Calculated properties

[DFT-PBEsol] hexagonal CaNi₂Si (P6₃/mmc) (remark: not checked against measurements): total Fermi surface area, summed over both spins = 31.8 Å⁻², average Fermi velocity = 6.15 ×10⁵ m/s, g(EF), electronic density of states per atom at the Fermi level = 0.569 states/(eV atom)
[r2SCAN on rescaled RPBE geometries] cubic Ni (Fm-3m), hydrogen interstitial, FM, alternative low-energy site, H with 4 Ni neighbors, 1.54 Å from the closest perfect-lattice Ni position (remark: not checked against measurements; this functional tends to overestimate metals' moments): relative energy (above RPBE's most stable site, which has H next to 6 Ni; without zero-point energy) = 0.22 eV
[RPBE-D3//r2SCAN+rVV10] hexafluoroacetylacetone (enol) adsorbed on Ge(100)-(2×1), with one H on each dimer atom, coverage 0.78 per nm², intact (remark: not checked against measurements): adsorbate binding energy Eb (more negative = stronger binding) = -0.26 eV
[rev-vdW-DF2//r2SCAN+rVV10] α-cristobalite SiO2(101) with 4.9 NH2 per nm², reaction N-H* + RuO4 → N-RuO3(OH)*, 1.63 nm² cell (remark: r2SCAN+rVV10 missed its lab check on barriers; the slab has a lower form; the surface is metastable, as it has a lower form): energy barrier with respect to the adsorbed state = 1.32 eV, transition-state energy referenced to the reactants at infinite separation = 0.99 eV
[HSE06 (partly with r2SCAN force constants) + T-matrix and Boltzmann transport] beta-Ga₂O₃ (C2/m), phosphorus dopant on a gallium site, tetrahedrally coordinated Ga site, charge state +2, free-carrier scattering neglected, defect concentration 1 × 10²⁰ cm⁻³ (remark: the same calculation in r2SCAN missed its lab check on dopants that give free carriers; the defect's scattering is probably a little low): average defect scattering rate of 1.5 THz phonons from the force-constant difference alone = 4.2 ns⁻¹, average defect scattering rate of 2 THz phonons from the force-constant difference alone = 20 ns⁻¹, average defect scattering rate of 3 THz phonons from the force-constant difference alone = 88 ns⁻¹, average defect scattering rate of 4 THz phonons from the force-constant difference alone = 100 ns⁻¹, average defect scattering rate of 6 THz phonons from the force-constant difference alone = 98 ns⁻¹
[optB88-vdW//rev-vdW-DF2] surface reaction SiIN(C(CH₃)(NCH₃))(CH₃)(ads) → SiN(C(CH₃)(NCH₃))(CH₃)(ads) + I(ads) on CoSi(100) (Co/Si termination) (remark: the same calculation in rev-vdW-DF2 missed its lab check; an adsorbate has partly split; close to its periodic image, so may depend on the cell's size; the top lies below the separated reactants or products): ETS − EIS, with the adsorbed reactant as initial state = 0.06 eV
[r2SCAN+rVV10] amorphous Si:H at 10 at.% H concentration (cell composition H₁₂Si₁₀₈), reaction Si-Si + H2O → Si-OH + H-Si of one molecule with one Si-Si bond, cleaving one typical 2.34 Å bond, attacked Si 4-fold and leaving Si 4-fold coordinated by Si, angles to the bond at the leaving atom 106°, 106° and 109° (remark: this method missed its lab check on reaction energies; a learned potential made the glass; other bonds change too; some cells of the glass have a lower form): reaction Gibbs energy at 25 °C and 1 bar partial pressure of each gas = 1.86 eV, reaction Gibbs energy at 400 °C and 1 bar partial pressure of each gas = 2.43 eV, reaction Gibbs energy at 900 °C and 1 bar partial pressure of each gas = 3.14 eV
[one-shot HSE06 on r2SCAN+rVV10 orbitals and geometries] m-ZrO₂ (-111) slab in vacuum (P21/c, 5 cation layers), pristine surfaces, ε_biaxial = -1.5% (remark: not checked against measurements): specific surface energy (mean of both faces, relative to the equally strained crystal) = 0.98 J m⁻², energy relative to the unstrained bulk monoclinic (P21/c) phase = 284.1 meV per cation, energy of the equally strained parent crystal relative to the unstrained bulk monoclinic (P21/c) phase = 20.9 meV per cation
[DFT-PBEsol] polar Pca2₁ phase of HfO₂ with 6.25 cat.% Dy and compensating vacancies on 1.56% of O sites, zero stress, one Hf₃₀Dy₂O₆₃ special quasirandom structure (SQS): mean static k value at fixed strain = 22.4, κ along the long axis a (static, fixed strain) = 19.9, constant-strain static dielectric constant, b-axis component = 24.2, ε33^S (static, polar axis c) = 23.1
[LAK on r2SCAN geometries] amorphous 1:1:2 indium-gallium-zinc oxide, In atom (with a share of the trapped electrons; neighbours O at 2.16, 2.17, 2.19, 2.20 and 2.61 Å; nearest metal In at 2.96 Å; 3.96 Å from the defect) at an O vacancy holding one H (charge -1; as H on metal; the missing O was bonded to 1 In, 1 Ga and 2 Zn; nearest metals Zn at 1.9 Å, Zn at 1.9 Å, In at 2.5 Å, Ga at 2.9 Å and In at 3.4 Å) (remark: such values missed their lab check, which had only other elements; a learned potential made the glass; it may ionize in a larger cell; metals trap two of the electrons, and in HSE06 such forms are almost never as stable as charge +1; includes a lasting rearrangement of the glass): C_Q(¹¹⁵In) = 147 MHz, EFG tensor asymmetry = 0.39
[DFT-HSE06] 2Si+1Al-backed N dangling-bond trap near Si₃N₄ on polar-face Al₀.₂₅Ga₀.₇₅N, 1.2 Å into the amorphous Si3N4 from interface 1, the metal face, (0001), of Al0.25Ga0.75N against Si3N4, total charge +1, reaction: N-H + H on an anion → bare N + H2 (remark: one path at one site in one model; an end point may not be fully relaxed; the end is hardly a minimum; more than one step, with one saddle converged; a lower spin state wasn't relaxed; not checked against measurements): reverse barrier = 0.03 eV
[a collision-limit estimate on ωB97M-V//PBE0-D3(BJ) with Lindemann falloff] the gas-phase reaction AlH2(CH3) → AlH(CH3) + H (remark: not checked against measurements): log10 of the upper-bound first-order rate constant (s⁻¹) at 300 °C under 100 Pa of N₂ = -16.6